First-principles data

Crystal; System; Theory; Remark; Result
TiSi2O6 with an amorphous structure; one HCl molecule, at one cell's bottleneck, in a ring of 1 Ti, 7 Si and 8 O atoms, centred 1.75 Å from the nearest atom of the undisturbed glass, closest contact H to O 1.73 Å; transition-state theory on r²SCAN+rVV10; "not checked against measurements; a learned potential made the glass; may hold only below about 10^5 Pa; for the intact gas, which may also react with the glass; uncertain by an order of magnitude or more; a real film may be far more permeable"; log10 permeability coefficient (mol m⁻¹ s⁻¹ Pa⁻¹) for that cell at 25 °C, dilute gas -37.5
Nb2O5 with an amorphous structure; one triplet O2 molecule, at one cell's bottleneck, centred 1.9 Å from the nearest atom of the undisturbed glass, closest contact O to O 2.32 Å; transition-state theory on r²SCAN+rVV10; "not checked against measurements; a learned potential made the glass; the search can miss sites where the gas takes an electron or reacts; what the saddle joins is unconfirmed; the top is approximate, as no saddle converged; uncertain by an order of magnitude or more; a real film may be far more permeable"; "log10 permeability coefficient (mol m⁻¹ s⁻¹ Pa⁻¹) for that cell at 25 °C, dilute gas -50.9; log10 permeability coefficient (mol m⁻¹ s⁻¹ Pa⁻¹) for that cell at 200 °C, dilute gas -37.9; log10 permeability coefficient (mol m⁻¹ s⁻¹ Pa⁻¹) for that cell at 400 °C, dilute gas -31.3"
ordinary-density a-SiO2 constructed with a bond-switching algorithm; one HF molecule; transition-state theory on PBE0-D3(BJ) on r²SCAN+rVV10 geometries; "not checked against measurements; the glass is a bond-switching model; may hold only below about 10^3 Pa; uncertain by an order of magnitude or more; a real film may be far more permeable"; base-10 logarithm of the dilute-gas permeability P in mol/(m s Pa) at 25 °C, median across 5 cells -17.2
Hf2Si2O5N2 with an amorphous structure; one Ar atom, at one cell's bottleneck, in a ring of 3 Hf, 1 Si, 3 N and 1 O atoms, centred 2.22 Å from the nearest atom of the undisturbed glass, closest contact Ar to N 2.50 Å; transition-state theory on r²SCAN+rVV10; "not checked against measurements; a learned potential made the glass; uncertain by an order of magnitude or more; a real film may be far more permeable"; "log10 permeability coefficient (mol m⁻¹ s⁻¹ Pa⁻¹) for that cell at 25 °C, dilute gas -72.0; log10 permeability coefficient (mol m⁻¹ s⁻¹ Pa⁻¹) for that cell at 200 °C, dilute gas -50.8; log10 permeability coefficient (mol m⁻¹ s⁻¹ Pa⁻¹) for that cell at 400 °C, dilute gas -40.0; log10 permeability coefficient (mol m⁻¹ s⁻¹ Pa⁻¹) for that cell at 900 °C, dilute gas -29.0"
GeO2 with an amorphous structure; one HF molecule, at one cell's bottleneck, in a ring of 9 Ge and 9 O atoms, centred 2.08 Å from the nearest atom of the undisturbed glass, closest contact H to O 2.19 Å; transition-state theory on r²SCAN+rVV10; "not checked against measurements; a learned potential made the glass; uncertain by an order of magnitude or more; a real film may be far more permeable"; "log10 permeability coefficient (mol m⁻¹ s⁻¹ Pa⁻¹) for that cell at 200 °C, dilute gas -12.3; log10 permeability coefficient (mol m⁻¹ s⁻¹ Pa⁻¹) for that cell at 400 °C, dilute gas -12.8"
MgSiO3 with an amorphous structure; one triplet O2 molecule, at one cell's bottleneck, in a ring of 4 Mg, 2 Si and 6 O atoms, centred 1.98 Å from the nearest atom of the undisturbed glass, closest contact O to Mg 2.11 Å; transition-state theory on r²SCAN+rVV10; "not checked against measurements; a learned potential made the glass; bonds of the glass change; the search can miss sites where the gas takes an electron or reacts; counted from a lower form of the glass; the gas is partly an ion, which semilocal DFT favours; uncertain by an order of magnitude or more; a real film may be far more permeable"; "log10 permeability coefficient (mol m⁻¹ s⁻¹ Pa⁻¹) for that cell at 25 °C, dilute gas -51.1; log10 permeability coefficient (mol m⁻¹ s⁻¹ Pa⁻¹) for that cell at 200 °C, dilute gas -38.1; log10 permeability coefficient (mol m⁻¹ s⁻¹ Pa⁻¹) for that cell at 400 °C, dilute gas -31.4; log10 permeability coefficient (mol m⁻¹ s⁻¹ Pa⁻¹) for that cell at 900 °C, dilute gas -24.6"